| compound | symmetry | case | method | result |
|---|---|---|---|---|
| MnCa₄O₅ | C2/m, #12 | temperature: 300 | Boltzmann equation in the hybrid HSE06 | mean width of the phonons, as a share of their frequency, in HSE06 at 300 K 4.9 %; share of the lattice thermal conductivity that is tunnelling between modes at 300 K by the Boltzmann equation in HSE06 13.40 % |
| Sn₂ZnBeAs₄ | I4̄, #82 | temperature: 300, bands: hse06, carriers: electrons, doping: 19 | AMSET without the carriers' screening of phonons (r2SCAN's bands fitted to HSE06's, with spin-orbit coupling) | Seebeck coefficient with 10¹⁹ electrons per cm³ at 300 K by AMSET -151 μV/K; peak power factor with electrons at 300 K by AMSET 19.7 μW/(cm K²); peak power factor with electrons at 300 K by AMSET along the best axis 23.7 μW/(cm K²); ratio of the best axis's peak power factor with electrons at 300 K by AMSET to the worst axis's at that doping 2.0; peak figure of merit with electrons at 300 K for an assumed lattice 0.40 |